W2ReO9 (space group Cmmm), neutral O vacancy (V_O) (site 2 of 4), 24-atom cell / AM05 / mean density of states in a window of roughly ±0.4 eV centred on EF 0.305 states/eV per atom
Ca2Pd3Au (space group R-3m), neutral Ca-on-Au antisite (Ca_Au), 24-atom cell / LAK / mean density of states in a window of roughly ±0.4 eV centred on EF 0.382 states/eV per atom
Ti2CoZn (space group P4/mmm) / PET-OMat-S (machine-learned potential) / compression modulus 134 GPa
Sn3Si5 (space group Pm), Er substituting for Sn (site 1 of 3), 1 in 12 / GGA-PBEsol / calculated HOMO-LUMO gap 0.000 eV
WIr2Al8 (space group Immm) / MACE-MPA-0 (machine-learned potential) / shear modulus (VRH average) 88.12 GPa / polycrystalline Young's modulus (Hill) 225.9 GPa / ν (Hill average) 0.282 / polycrystalline longitudinal sound velocity 6.064 km/s / shear sound speed (polycrystalline) 3.342 km/s / ΘD (elastic) 449.6 K
Ni2AuZn (space group P4/mmm) / r2SCAN meta-GGA / mean density of states in a window of roughly ±0.4 eV centred on EF 0.725 states/eV per atom / spin polarization P close to the Fermi level -56.68 % / largest local spin magnetic moment μ_spin 0.390 Bohr magnetons
TiPt5, thin (100)-oriented layer, about 10 Å thick, with Ir for the outermost Pt / GGA-PBEsol / electron work function 5.29 eV
gray As (space group R-3m), sheet, 4 layers / GAM (remark: doubtful) / electron work function 4.15 eV [experimental value: As (R-3m): work function 3.75 eV (photoelectric)]